Simulation summary

When the (0 1 0) surface plane of ordered Mg0.4Cd0.6S0.2Te0.8 (Cm, no. 8) (9.0 Å slab) is calculated with HSE06, the surface formation energy is 0.28 J/m².

When neutral antisite Al on the Ag sublattice (Al_Ag) (site 2 of 2) in Ag3Al6Zn (P-3m1, no. 164) (supercell size: 40 atoms) is calculated with r²SCAN, the near-Fermi-level density of states (DOS, window half-width ≈ 0.4 eV) is 0.309 states/eV per atom.

When a Pt-on-Ni substitution (Pt_Ni) in Cu3Au-type InNi3 (on 1 of 24 sublattice sites) is calculated with PBEsol, the near-Fermi-level density of states (DOS, window half-width ≈ 0.4 eV) is 1.127 states/eV per atom, the spin polarization P close to the Fermi level is -27.53 %, the net magnetic moment of the simulation cell (spin only) is 5.559 μB and the maximum spin magnetic moment on a single atom is 0.271 μB.

When the (0 1 0) surface plane of Nb2O8TiW (Cmmm, no. 65) (6.9 Å slab) is calculated with r2SCAN+rVV10, the calculated bandgap energy is 0.00 eV.